YAl₃ [P6₃/mmc, no. 194], Al vacancy complexed with a N interstitial, in a hole beside the vacant site by RPBE (remark: not checked against measurements) -> formation energy relative to that of N's most stable site (extreme Al-rich limit, where a native defect costs no energy) 1.69 eV, formation energy relative to that of N's most stable site (extreme Y-rich limit, where a native defect costs no energy) 0.66 eV, formation energy relative to that of N's most stable site (chemical potentials midway between their two extremes) 1.18 eV